Calculated properties

Formula & Case & Functional & Remark & Transition-state energy relative to the separated reactants [eV] & Activation barrier from the adsorbed state [eV] & Change in transition-state energy due to the inhibitor (inhibited − uninhibited, most favorable site on each) [eV] & Reaction energy before product desorption, relative to the separated reactants [eV] \\
\hline
non-crystalline SiO2 with 4.1 surface OH groups per square nanometer & reaction O-H* + Ru(tmm)(CO)3 → O-Ru(CO)3(tmm·H)* (Ru(tmm)(CO)3 = tricarbonyl(trimethylenemethane)ruthenium) at a full inhibitor layer of trimethoxy(phenyl)silane (bound by SiPh(OMe)3 + H* → SiC8H11O2* + CH4O; 2.1 per nm²), supercell area of 1.45 nm² & ωB97M-V//r²SCAN+rVV10 & not checked against measurements; one patch of a glass that a learned potential made; the slab has a lower form & 0.83 & 1.57 & 0.70 & -0.20 \\